Computed values

Calculations on the (010) W5Mo surface (Cmmm) (9.0 Å film) with rSCAN (remark: doubtful: it includes the strain energy of another functional's geometry) yield a surface energy σ of 3.38 J/m^2. When NbC (Fm-3m) is measured, the mean surface energy is 2.35 J/m². With PET-MAD-S 1.6 (machine-learned potential), we obtain for the (110) facet of niobium monocarbide (NbC) (F-43m) (6.8 Å film) a surface energy σ of 2.25 J/m^2. With HSE, we obtain for a sheet of YScCl6 (R3) (1 layer) an electron affinity of 3.45 eV. Calculations on a sheet of cadmium(II) iodide (CdI2) (R3m) (2 layers) with PBE+D3(BJ) yield a conduction-band effective mass of 0.46 m_0. In the lab, PbSe (Fm-3m) shows a bulk modulus of 48.5 GPa. Calculations on clausthalite (lead(II) selenide) with PET-OMat-S (machine-learned potential) yield a B_0 of 42 GPa. Calculations on the (001) S-phase MgCuAl2 surface (10.7 Å film) with GGA-PBE yield a surface energy σ of 1.40 J/m^2. Calculations on MoWO6 (P-1) with GGA-PBEsol yield a theoretical density of 5.836 g/cc, a mean nearest-neighbour (NN) spacing of 1.776 Å, an a-axis lattice constant of 5.218 Å, a length of lattice vector b of 5.290 Å, a cell parameter along the c axis of 7.749 Å and an average bond length from W to its 6 closest atoms of 1.929 Å. With MACE-MPA-0 (machine-learned potential), we obtain for the C(N) defect in WC-type niobium mononitride (P-6m2) (1 in 18) a substitutional energy of 2.15 eV. Calculations on the neutral H(i) defect in KLiTa2O6 (Pmm2) (30-atom cell, from the pure elements) with MACE-MPA-0 (machine-learned potential) yield an E_form of 0.12 eV. Calculations on a (100) film of Fe2Ni3 (about 7 Å thick ({211} on the underlying cubic axes)) with PW91 yield a calculated electronic band gap of 0.00 eV. Calculations on the (010) ordered PbS0.8Se0.2 surface (Immm) (8.9 Å film) with GGA-PBEsol yield an electron affinity of 3.63 eV. Calculations on Sb2SeTe2 (Cm) with MACE-MPA-0 (machine-learned potential) (remark: doubtful: it includes the strain energy of another functional's geometry) yield a formation energy from the elements of -0.19 eV per atom. Calculations on the (110) HfFeSe surface (F-43m) (6.1 Å film) with GGA-PBE (remark: doubtful) yield a surface energy σ of 1.31 J/m^2. Calculations on the (100) LaSbTe surface (P4/nmm) (8.7 Å film) with GGA-PBEsol yield an electron affinity of 4.22 eV. Calculations on the Ga(Pt) defect (next to 3 Se and 3 Te) in a sheet of Pt2SSe2Te (1 in 8) with PBE+D3(BJ) (remark: doubtful) yield an E_vac − E_F of 5.23 eV. Calculations on Sn3SiGe2O12 (P2) with r²SCAN (remark: doubtful) yield a hole effective mass (harmonic mean over directions) of 3.300 m_0. Calculations on the Cl(N) defect (next to 5 Hf and 1 Zr) in ordered Hf0.8Zr0.2N (I4/m) (6.67% Cl) with r²SCAN yield an a-axis lattice constant of 7.241 Å, a cell parameter along the c axis of 4.572 Å, a mean dopant–neighbour distance over the 6 closest atoms of 2.522 Å and an atomic volume change ΔΩ/Ω_0 of 3.341 %. With GGA-PBE, we obtain for a neutral As-on-Al antisite in Ga5AlAs6 (R3) (48-atom cell, from the pure elements) an E_form of 2.13 eV. In experiments on Cu (Fm-3m), the work function is 4.47 eV (mean of several measurements). Calculations on the (10-10) 4H-copper surface (4.5 Å film) with rSCAN yield an E_vac − E_F of 4.83 eV. With GGA-PBE, we obtain for the Nb(Ti) defect (11-fold site) in ordered Hf0.25Ti0.75O2 (Cm) (16.7% Nb) (remark: doubtful: the moment doesn't fit the electron count, so bands are partly filled on this k-mesh) a calculated largest E_g near the Fermi energy of 2.955 eV and a calculated energy gap between occupied and unoccupied states of 0.000 eV. With GGA-PBE, we obtain for Li substituting for Ni in NiCu2Al3 (P2/m) (1 in 4) a substitutional energy of 1.17 eV. With GGA-PBE, we obtain for the Sb(Si) defect (site 4 of 5) in TiSiC2 (Cm) (20% Sb) (remark: doubtful: the moment doesn't fit the electron count, so bands are partly filled on this k-mesh) a total magnetization of the cell of 0.759 μ_B and a highest spin magnetic moment among all atomic sites of 0.145 μ_B. Calculations on the (100) Ni6SiSe2 surface (I4mm) (3.5 Å film) with GGA-PBEsol yield an average DOS within approximately ±0.2 eV of the Fermi level of 1.088 states/eV per atom. With r²SCAN, we obtain for TaWCo4 (P-6m2) an average DOS within approximately ±0.4 eV of the Fermi level of 1.357 states/eV per atom. Calculations on ordered Zr0.5Ti0.5Cl4 (P2) with PBE+D2 (remark: doubtful: it includes the strain energy of another functional's geometry) yield a ΔE_mix vs. P2/c TiCl4 and P2/c ZrCl4 of 1.758 meV per atom. With GGA-PBE, we obtain for the (11-20) surface of AgGaSeTe (P3m1) (3.8 Å film) (remark: doubtful: the cells may differ in a second way, such as a distortion that only some of them made, so their differences needn't come from the stated change) a surface energy σ of -0.20 J/m^2. Calculations on the Al(Zn) defect in ZnCo2S4 (I41/amd) (1 in 4) with LDA (remark: doubtful) yield a total magnetization of the cell of 0.009 μ_B and a highest spin magnetic moment among all atomic sites of 0.001 μ_B. Calculations on the (110) facet of lutetium niobate (LuNbO4) (I41/amd) (10.1 Å film) with r²SCAN yield a calculated electronic band gap of 4.22 eV. With r2SCAN+D4, we obtain for a sheet of ordered InSe0.5S0.5 (R3m) (2 layers) an electron affinity of 4.38 eV. Calculations on the (100) surface of Sc3Pb (I4/mmm) (6.5 Å film) with r²SCAN (remark: doubtful: it includes the strain energy of another functional's geometry) yield a surface energy σ of 1.17 J/m^2. Calculations on the (100) PtPdGeSi surface (Pmn21) (3.6 Å film) with GGA-PBEsol yield an average DOS within approximately ±0.2 eV of the Fermi level of 0.607 states/eV per atom. With PBE+D3(BJ), we obtain for a sheet of B4N3P (R-3m) (5 layers) a calculated electronic band gap of 2.49 eV.